At the DFT (PBEsol) level, InRh3Mg2 [Cmmm, orthorhombic] ([100] axis strained by -2.25%, remaining dimensions unchanged) (remark: without LO-TO splitting) shows a highest Γ-point phonon frequency of 329 cm^-1.